Simulation summary

Q: What does HISS+SOC give for BeAg2SnTe4 [I-4]?
A: The volume is 30.1 Å³/atom.

Q: What does rev-vdW-DF2 give for AuS2I [#20]?
A: The volume is 29.5 Å³/atom.